Calculated properties

* As3Ni4PYb2 (space group Amm2): r2SCAN calculated band gap 0.00 eV
* AgCr4S8Zn (space group F-43m), vanadium incorporated on the Cr sublattice, 12.5% V-doped: PBEsol lattice constant a 9.932 Å, mean distance from the doped site to its 6 nearest neighbours 2.382 Å, change in volume per atom 0.137 %
* AlIrTh (space group P-62m): PBEsol volume 20.1 Å³/atom
* Hf4AuGeN2 (space group P-6m2), As substituting for Au, 1 in 4: r2SCAN lattice constant a 3.264 Å, lattice constant c 13.43 Å, mean distance from the doped site to its 12 nearest neighbours 3.067 Å, change in volume per atom -0.072 %
* AuI (space group Fddd): HSE06 calculated widest gap near the Fermi level 2.649 eV, calculated gap between filled and empty levels 2.649 eV
* CaCd2O6Te (space group R3): HSE06 formation energy -1.61 eV/atom
* BaMgO2 (space group P4/nmm), (100) surface, 11.8 Å film: HISS calculated band gap 4.44 eV
* HfPd3 (space group R-3m), (0001) surface, 4.6 Å film: PBEsol work function 4.84 eV